First-principles data

With DFT-r2SCAN, we obtain for monoclinic V4Mo5(110) (C2/m, No. 12) (14.9 Å thick) a γ_surf of 3.24 J m-2.
With DFT-PBEsol, we obtain for the (110) surface of BeGeAs2 (I-42d) (11.4 Å film) a γ_surf of 0.94 J m-2.
With MACE-MPA-0 (machine-learned potential), we obtain for the (11-20) surface of IrCu3 (R-3m) (6.5 Å film) a γ_surf of 1.81 J m-2.
With MS-PBEl, we obtain for cubic MoCr(110) (Pm-3m, No. 221) (6.3 Å thick) (remark: doubtful: it includes the strain energy of another functional's geometry) a γ_surf of 3.26 J m-2.
With N12, we obtain for rhombohedral Y2Pt6P(0001) (R-3m, No. 166) (22.7 Å thick) (remark: doubtful: it includes the strain energy of another functional's geometry) a γ_surf of 1.01 J m-2.
With DFT-PBEsol, we obtain for tetragonal Pd7InGe2(100) (I4/mmm, No. 139) (4.0 Å thick) a γ_surf of 1.52 J m-2.
Calculations on the (11-20) surface of SnGeSeTe (R3m) (8.4 Å film) with DFT-PBEsol yield a γ_surf of 0.32 J m-2.
Calculations on orthorhombic Pb2SnS3(001) (Immm, No. 71) (12.4 Å thick) with DFT (LDA) (remark: doubtful: it includes the strain energy of another functional's geometry) yield a γ_surf of 0.47 J m-2.
With mBEEF, we obtain for orthorhombic Ta3Pd(100) (Cmmm, No. 65) (3.4 Å thick) (remark: doubtful: it includes the strain energy of another functional's geometry) a γ_surf of 2.57 J m-2.
Calculations on the (11-20) surface of BeHgS2 (R3m) (3.7 Å film) with DFT-r2SCAN yield a γ_surf of 0.14 J m-2.
With DFT (LDA), we obtain for the (100) surface of HfGaAl (P4/nmm) (7.7 Å film) a γ_surf of 1.90 J m-2.
With SG4, we obtain for the (11-20) surface of AgSnBi (R-3m) (9.0 Å film) (remark: doubtful: it includes the strain energy of another functional's geometry) a γ_surf of 0.53 J m-2.